| Formula | Symmetry | Functional | Average electron effective mass [m_0] |
|---|---|---|---|
| triclinic BiFeO(AsO$_{4}$) | P$\bar{1}$, no. 2 | r²SCAN+U | 1.20 |
| triclinic K$_{4}$FeO$_{4}$ | P$\bar{1}$, no. 2 | r²SCAN+U | 42.00 |
| BeNH | P4/nmm | r²SCAN+rVV10 | 0.51 |
| orthorhombic Sr$_{2}$FeGe$_{2}$O$_{7}$ | P2$_{1}$2$_{1}$2, no. 18 | r²SCAN+U | 0.45 |
| triclinic C$_{13}$H$_{21}$Cl$_{2}$Ir | P$\bar{1}$, no. 2 | r²SCAN+rVV10 | 3.70 |
| rhombohedral Li$_{3}$Sc$_{3}$RhO$_{8}$ | R$\bar{3}$m, no. 166 | r2SCAN | 8.50 |
| hexagonal AcCl$_{3}$ (actinium chloride) | P6$_{3}$/m, no. 176 | r²SCAN+rVV10 | 0.86 |
| trigonal CsCrVI$_{6}$ | P312, no. 149 | r²SCAN+U+rVV10 | 7.80 |